formula & system & functional & remark & result \\
\hline
interstitial oxygen near the interface between amorphous SiO$_2$ and amorphous InGaZnO$_4$ in model 2 & 1.1 Å deep in the a-SiO$_2$ layer measured from interface 2, with bonds to 1 In and 1 O when charged +1, and to 3 In when charged -2 & TASK & one site in one model; the glass itself may hold the carrier; the defect moves or rebonds away from this site; its depth differs with its charge; the same calculation in HSE06 missed its lab check & E$_t$ − E$_v$ (+1/0), a-InGaZnO$_4$ 0.30 eV \\
C on O's site with added H near the interface of amorphous Al2O3 on amorphous InGaZnO4 & 0.1 Å into the amorphous InGaZnO4 from interface 2 & HISS & one site in one model; the glass itself may hold the carrier; the passivant doesn't stay bonded at the defect; the defect moves or rebonds away from this site; includes a wider rearrangement of the stack; an unsure charge correction; its depth differs with its charge; the same calculation in HSE06 missed its lab check & E$_t$ − E$_v$ (+7/+3), a-InGaZnO$_4$ 3.09 eV \\
C_O-H complex near the a-HfO$_2$/a-InGaZnO$_4$ interface & 6.1 Å deep in a-InGaZnO$_4$, measured from interface 1 & DFT (r2SCAN) & one site in one model; one charge is only metastable; the passivant doesn't stay bonded at the defect; includes a wider rearrangement of the stack; an unsure charge correction; its depth differs with its charge; the same calculation in HSE06 missed its lab check & E$_t$ − E$_v$ (+7/+5), a-InGaZnO$_4$ 2.53 eV; E$_t$ − E$_v$ (+5/+4), a-InGaZnO$_4$ 3.38 eV \\